BH2OC(CF3)(CHC(CF3)(O))* → BHOC(CF3)(CHC(CF3)(O))* + H* on Rh(100) by RPBE//rev-vdW-DF2 → apparent activation barrier, referenced to the gas-phase reactant -0.37 eV
reduced-density amorphous InGaZnO4 (ρ = 4.75 g cm⁻³), In atom (bonded to 6 O; to 5 O without the defect; 3.97 Å from the defect) at an O vacancy (charge +2; the missing O was bonded to 2 In and 1 Ga; nearest metals Ga at 2.1 Å, In at 2.3 Å, In at 3.2 Å, In at 3.2 Å and Zn at 4.0 Å) by LAK on r2SCAN geometries (remark: such values missed their lab check, which had only other elements; a learned potential made the glass; includes a lasting rearrangement of the glass; the sign means little, as η is near 1) → quadrupole coupling constant C_Q of ¹¹⁵In -243 MHz
In_Al near the a-Al2O3/a-InGaZnO4 interface, d = 2.0 Å from interface 2 into a-Al2O3, local coordination 4 × O by hybrid DFT (HSE06) (remark: one site in one model; shallow levels aren't counted) → lowest-formation-energy charge state across the whole amorphous InGaZnO4 band gap 0.00 e
anatase polymorph of TiO2 with substitution of 1 Ti by La and 1 O by Cl in every 16 formula units, lowest-energy config. found, stress σ = 0, s.g. P1 by r2SCAN+rVV10 (remark: not checked against measurements) → normalized projection of the VBM onto O atoms 0.94, normalized projection of the VBM onto Ti atoms 0.05, normalised weight w_Ti at the conduction band edge 0.96
4H-SiC in P63mc, interstitial Ti, 4H polytype, charge +2, 2 unpaired electrons, no free-carrier scattering, 1e20 defects/cm³, averaged over directions by r2SCAN + T-matrix and Boltzmann transport (remark: this method missed its lab check on dopants that give free carriers; the defect's scattering is probably a little low; leaves out scattering by the defect's spin or reorientation) → lattice thermal conductivity at 300 K with a boundary scattering length of 20 nm 22.7 W/(m·K), lattice thermal conductivity at 300 K with a boundary scattering length of 100 nm 48.0 W/(m·K), lattice thermal conductivity at 300 K with a boundary scattering length of 1000 nm 98.3 W/(m·K)
monoclinic hafnium dioxide in No. 14, carbon–scandium complex (C_O–Sc_Hf), charge 0, at a 3-fold site of O, C1 symmetry, atom: the defect's C, with 1 O, 2 Hf and 1 Sc as neighbours by DFT (r2SCAN) → Einstein wavenumber ν̃_E in the stiffest direction with the remaining atoms held fixed 871 cm⁻¹, ν̃_E (intermediate-stiffness axis, all other atoms fixed) 459 cm⁻¹, ν̃_E (softest axis, all other atoms fixed) 430 cm⁻¹
gaseous Al(tBu)3, name: tris(tert-butyl)aluminium by binary-encounter-Bethe (BEB) theory on G0W0 levels//ωB97X-D3(BJ) (remark: this method missed its lab check) → maximum total EI cross section 39.9 Å²
HI decomposition (HI* → H* + I*) over F-modified Ir(111) with 13.6 F adatoms per nm², periodic surface cell of 1.03 square nanometres by optB88-vdW//rev-vdW-DF2 (remark: the same calculation in rev-vdW-DF2 missed its lab check on clean surfaces' barriers; any barrier to entering the layer is left out) → apparent activation barrier, referenced to the gas-phase reactant -1.35 eV
adsorbate-free W(110), band of the Hf-Cl stretch of Cl bonded to Hf (one mode per cell) at the reacting site after the step HfCl4 → HfCl3* + Cl*, slab model with a cell area of 1.1 nm² by r2SCAN+rVV10 (remark: not checked against measurements; the product may have lower forms) → IR intensity per cell from the dynamic dipole normal to the surface 22 km/mol
CuAu-I ordered InGaAs2 in P-4m2, Si on Ga's site next to Zn on Ga's site, In and Ga in alternate (001) planes (the real alloy is mostly random), charge 0, Cs symmetry, local vibrational mode: the 3rd highest of 3 by DFT (r2SCAN) → fractional contribution of the defect's silicon atom to the kinetic energy of the mode 0.82, squared amplitude of the normalised mass-weighted eigenvector on one As atom at a distance of 2.42 Å from the defect Si 0.09, squared amplitude of the normalised mass-weighted eigenvector on one As atom at a distance of 2.41 Å from the defect Si 0.05, angle of the mode eigenvector to the crystallographic c axis at the defect's silicon atom 37 °
ruthenium aluminide in No. 221, gallium-on-ruthenium substitution (Ga_Ru), Δμ_i ≤ 0 and vacancy E_f ≥ 0 as the only bounds on the rich limits, no limits from other compounds by optB86b-vdW on r2SCAN geometries (remark: not checked against measurements) → solution energy of Ga under Ru-rich conditions, relative to bulk Ga 0.45 eV, solution energy of Ga under Al-rich conditions, relative to bulk Ga -0.81 eV
V_Ga near the interface of SiO2 with the (1-100) face of GaN, 0.6 Å into GaN from interface 2, local environment 3 N + 1 O by hybrid DFT (HSE06) (remark: one site in one model; this method missed its lab check) → 14N isotropic hyperfine interaction at the main spin-bearing atom, charge state -2 35.0 MHz
monoclinic-phase HfO2(010) capacitor with Mo(110) electrodes and 5.6 excess O atoms per nm², Al on Hf's site (3.3 Å into the monoclinic HfO2(010) from the electrode's outer plane; nearest its centre are Al at 0.0 Å, O at 1.8 Å and O at 1.8 Å) in a stack by PBEsol on r2SCAN geometries (remark: atoms' shifts narrowly missed their lab check; one small model of the interface; atoms move off their sites) → initial-state contribution to the defect-induced Hf 4f binding-energy shift ΔE_B of an individual atom 3.6 Å from the defect center (algebraically 2nd highest of 3 distinct shifts at that distance) 0.06 eV, defect-induced initial-state Hf 4f binding-energy shift for one atom 3.6 Å from the defect center (highest value among 3 site types at that distance) 0.15 eV, Mo 3d ΔBE due to the defect (initial state, single atom, r = 3.6 Å from the defect centre) -0.05 eV, O 1s ΔBE due to the defect (initial state, single atom, r = 3.6 Å from the defect centre) -0.01 eV
reaction Si3H8* → SiH3SiH2* + SiH3* on Si-terminated IrSi(011) (axes b < a < c) precovered with 2.5 CH2CHCH2 per nm², periodic surface cell of 1.57 square nanometres by optB88-vdW//rev-vdW-DF2 (remark: not checked against measurements; it may split as it lands) → ΔE of reaction with adsorbates at infinite separation -2.60 eV
reconstructed a-Al2O3 surface with OH, further modified with 1.8 HF per nm², recoil ejection of AlF2 from the surface, 18.77 eV recoil of AlF2 as a whole along the outward surface normal, 2 Al-O bonds to the surface, Al 1.68 Å below the highest atom, 1.11 nm² cell, 0 K, single trajectory, departing fragment = kicked atoms plus any ligands still attached, minus any atoms that broke away by r2SCAN molecular dynamics (remark: may be off, as the trajectory didn't conserve energy well; a learned potential made the glass) → rise of the departing fragment at a time of 62.96 fs 3.55 Å, rise of the departing fragment at a time of 76.46 fs 4.03 Å, rise of the departing fragment at a time of 94.43 fs 4.52 Å, rise of the departing fragment at a time of 141.91 fs 5.00 Å, rise of the departing fragment at a time of 256.81 fs 5.51 Å
fluorinated wurtzite ZnO (10-10) surface with an F coverage of 11.9 nm⁻², ligand transfer F* + HfCl4 → Cl* + HfFCl3, which hands Cl to a top Zn atom (originally bonded to 4 F and 1 O), in-plane supercell area: 1.34 nm2 by transition-state theory on r2SCAN+rVV10 (remark: this method missed its lab check on barriers; a higher saddle may lie on the way; the products lie above the transition state; the saddle may be that of another motion; the surface is metastable, as it has a lower form) → log10 k_ads→TS (s⁻¹) at 150 °C, adsorbed state as reactant 7.7, log10 k_ads→TS (s⁻¹) at 250 °C, adsorbed state as reactant 8.7, log10 k_ads→TS (s⁻¹) at 350 °C, adsorbed state as reactant 9.3